Simulation summary

formula; space group; system; method; remark; result; lab value
ordered In2.5Al0.5N2P; Cm, monoclinic; -; PET-OMat-S (machine-learned potential); -; formation energy from the elements -0.10 eV/atom; -
ordered MgSn0.5Ge0.5O3; R3, rhombohedral; uniaxially strained by +1% along [11-20]; DFT (PBE); -; m_e* 0.30 m_e; -
SnTe; Fm-3m, cubic; at the lattice parameters of GeTe; DFT (PBEsol); without LO-TO splitting; highest Γ-point phonon frequency 114 1/cm; unstrained SnTe (rock salt, Fm-3m): zone-centre TO phonon 3.2 meV (4 K)
V2YLaO6; P-3m1, trigonal; -; DFT (r2SCAN); -; "mean density of states in a window of roughly ±0.2 eV centred on E_F 0.358 states/eV per atom; spin polarisation of the electronic states near the Fermi level 99.98 %; maximum spin magnetic moment on a single atom 1.502 μ_B"; -
Ge2C3; R3m, rhombohedral; -; r²SCAN+rVV10; -; volume per atom 11.1 Å3/atom; -
ordered Hf0.5Ti0.5N; P4/mmm, tetragonal; -; DFT (PBEsol); -; "elastic stiffness constant C13 116.5 GPa; elastic stiffness constant C33 651.6 GPa; elastic stiffness constant C44 144.0 GPa; Hill-averaged Poisson ratio 0.235; polycrystalline longitudinal sound velocity 7.302 km/s; transverse sound velocity v_t of the polycrystalline aggregate 4.296 km/s"; -
NbMo3C3Si; Immm, orthorhombic; -; PW91; -; mean density of states in a window of roughly ±0.2 eV centred on E_F 0.700 states/eV per atom; -
NbTaC; P-3m1, trigonal; biaxial ε_∥ = -0.75%, (11-20) plane; DFT (LDA); -; volume per atom 13.3 Å3/atom; -